Compound	Space group	System	Method	a [Å]	b-axis lattice constant [Å]	Lattice constant c [Å]	Density [g/cc]	Average nearest-neighbor distance ⟨dNN⟩ [Å]	Distance from iridium to the closest atom in its first coordination shell [Å]
IrMn	C2/m	+1.5% biaxial strain in the (001) plane	DFT (PBEsol)	4.682	2.723	4.461	15.40	2.608	2.608